DFT results

RhTaO4 [P2/c]
functional: the study of doping limits (r2SCAN, against HSE06's band edges)
E_F − E_V at the p-type doping limit: 1.03 eV
min(n-type doping limit below CBM, p-type doping limit above VBM): 1.03 eV